First-principles data

When β-ytterbium orthoborate is calculated with r²SCAN and HSE06, the highest LO frequency of the IR-active modes is 1382 cm⁻¹.

We ran r2SCAN meta-GGA on Cu2ZrTe2S (space group C2/m, monoclinic) (remark: without LO-TO splitting) and found that its highest-frequency Γ mode without LO–TO splitting is 307 cm⁻¹.

We ran r2SCAN meta-GGA on NbBO4 (space group I41/amd) (at 600 K) and found that its Λ_median of heat-carrying phonons is 34 nm, its median speed of heat-carrying phonons is 4.9 km s⁻¹ and its median lifetime of heat-carrying phonons is 7.3 ps.

When Li8TaO6 (space group P-1, triclinic) is calculated with r2SCAN meta-GGA, the formation energy per atom is -2.19 eV/atom.

We ran HSE06 + spin-orbit coupling on electrons in AgAsSe3F6 (space group C2/m) and found that its thermopower S with 1e+18 carriers/cm³ at 900 K is -722 μV K⁻¹, its thermopower S with 1e+19 carriers/cm³ at 900 K is -524 μV K⁻¹, its thermopower S with 1e+20 carriers/cm³ at 900 K is -327 μV K⁻¹ and its thermopower S with 1e+21 carriers/cm³ at 900 K is -142 μV K⁻¹.

When Ca3Ti2O7 (space group Imm2, orthorhombic) is calculated with r2SCAN meta-GGA, the wavenumber of the most intense infrared band is 329 cm⁻¹, the integrated IR intensity (strongest peak) is 2943 km/mol, the sum of IR intensities is 19172 km/mol and the highest LO frequency of the IR-active modes is 825 cm⁻¹.

We ran HSE06 + spin-orbit coupling on holes in hafnium triselenide (space group P21/m, monoclinic) and found that its thermopower S with 1e+18 carriers/cm³ at 600 K is 571 μV K⁻¹, its thermopower S with 1e+19 carriers/cm³ at 600 K is 382 μV K⁻¹, its thermopower S with 1e+20 carriers/cm³ at 600 K is 196 μV K⁻¹ and its thermopower S with 1e+21 carriers/cm³ at 600 K is 71 μV K⁻¹.

We ran r2SCAN meta-GGA on CaPt5 (space group P6/mmm, hexagonal) and found that its electrical resistivity along the a axis at 300 K is 21 μΩ-cm and its c-axis resistivity at 300 K is 13 μΩ-cm.

We ran r²SCAN + spin-orbit coupling on conduction-band electrons in LaBiO2Te (space group I4mm, tetragonal) (remark: The undoped crystal's own electrons and holes change the coefficient by 10 μV/K or more up to 10¹⁹ per cm³ at 900 K, and the second set's often at heavier doping and lower temperature too. Those values hang on the gap, and on giving electrons and holes the same relaxation time. r2SCAN usually makes a gap too narrow. HSE06 gives these bands a gap of 1.01 eV) and found that its thermopower S with 1e+18 carriers/cm³ at 900 K is -212 μV K⁻¹, its thermopower S with 1e+19 carriers/cm³ at 900 K is -388 μV K⁻¹, its thermopower S with 1e+20 carriers/cm³ at 900 K is -237 μV K⁻¹ and its thermopower S with 1e+21 carriers/cm³ at 900 K is -98 μV K⁻¹.

When BaSrAuBi (space group F-43m, cubic) is calculated with r²SCAN+rVV10 (remark: without LO-TO splitting), the highest-frequency Γ mode without LO–TO splitting is 102 cm⁻¹.

When CsW3Cl9 (space group P-3) (at 300 K) is calculated with r²SCAN+U+rVV10, the κL is 0.65 W/m·K, the isotope-pure lattice thermal conductivity (LTC) is 0.66 W/m·K, the lattice thermal conductivity κL for 100 nm grains is 0.53 W/m·K, the phonon thermal diffusivity is 0.42 mm²/s, the volumetric specific heat at constant volume is 1.53 MJ/(m³ K) and the heat-capacity-weighted anharmonic linewidth (% of frequency) is 1.7.

When AuF4 (space group Fdd2) is calculated with r²SCAN and HSE06, the stiffness matrix element C44 is 8.9 GPa, the stiffness matrix element C55 is 4.6 GPa and the stiffness matrix element C66 is 32.1 GPa.

We ran r2SCAN meta-GGA on CsNa3Li12Ge4O16 (space group I4/m, tetragonal) (at 300 K) and found that its cutoff frequency for 50% of the phonon heat transport is 44 cm⁻¹ and its cutoff frequency for 90% of the phonon heat transport is 282 cm⁻¹.

We ran r2SCAN meta-GGA on Ba2Si3O8 (space group P21/c) (at 300 K) and found that its κL is 1.6 W/m·K, its isotope-pure lattice thermal conductivity (LTC) is 1.6 W/m·K, its lattice thermal conductivity κL for 100 nm grains is 1.4 W/m·K, its phonon thermal diffusivity is 0.89 mm²/s, its volumetric specific heat at constant volume is 1.79 MJ/(m³ K) and its heat-capacity-weighted anharmonic linewidth (% of frequency) is 3.0.

We ran r²SCAN+U on SrMn6O11 (space group Cmc21, orthorhombic) (remark: without LO-TO splitting) and found that its highest-frequency Γ mode without LO–TO splitting is 679 cm⁻¹.

When MgBe2Te3 (space group Cc, monoclinic) (at 300 K) is calculated with r²SCAN+rVV10, the cutoff frequency for 50% of the phonon heat transport is 47 cm⁻¹ and the cutoff frequency for 90% of the phonon heat transport is 105 cm⁻¹.